formula	space group	case	functional	calculated E_gap [eV]
LiHgBiF6	#143	-	DD-RSH-CAM	6.91
HgZn3Se2Te2	#160	+1% [1-100] uniaxial strain	PBEsol+D3	0.00
half-Heusler TiCoSb	F-43m	+1.5% biaxial strain in the (001) plane	GW (G0W0@PBE)	1.37
Ba3MgSe4	#221	-	HSE06 hybrid DFT	0.96
MgHg3Se3Te	#156	-	TPSSh	0.00
Sc4HfTiIn6	#139	-	HISS	0.00
CsHg2GaSe4	#23	-	DD-r²SCANH	2.82
CdIn2SiAs4	#121	-	r2SCAN meta-GGA	0.60